Calculated properties

Task: estimate the PBEsol result for O incorporated interstitially at the interface of a commensurate heterostructure of tetragonal WSi$_2$(110) and Ta-terminated WC-type TaN(0001) (one solute atom per 0.71 nm², matched at 4:9 surface cells, rotated by 0.2°, TaN strained by 3.1% and 2.3%) (remark: not checked against measurements; an idealized interface, with no sites tried inside the TaN).
Answer: most negative segregation energy from an interstitial site in bulk WSi$_2$ (negative if segregation is favoured) -4.15 eV

Task: estimate the r2SCAN result for oxygen interstitial solute in the (114)[1$\bar{1}$0] symmetric tilt grain boundary of WSi$_2$ with the C11b structure (one solute atom per 0.82 nm²) (remark: not checked against measurements).
Answer: most negative segregation energy from an interstitial site in bulk WSi$_2$ (negative if segregation is favoured) -2.96 eV

Task: estimate the r2SCAN result for the interfacial boron interstitial in coincidence-matched tetragonal WSi$_2$(110)/3C-SiC(111) with the SiC slab terminated by Si (most stable interstitial site, one solute atom per 0.71 nm², matched at 4:9 surface cells, rotated by 0.2°, SiC strained by -1.7% and -2.5%) (remark: not checked against measurements; an idealized interface, with no sites tried inside the SiC).
Answer: interstitial segregation energy with respect to bulk WSi$_2$ (negative if segregation is exothermic) -2.65 eV

Task: estimate the RPBE result for interstitial N at the coincidence interface of tetragonal WSi2(110) with Ti-terminated TiN(111) (one solute atom per 0.71 nm², matched at 4:9 surface cells, rotated by 0.2°, TiN strained by 1.2% and 0.4%) (remark: not checked against measurements; an idealized interface, with no sites tried inside the TiN).
Answer: most negative segregation energy from an interstitial site in bulk WSi$_2$ (negative if segregation is favoured) -3.46 eV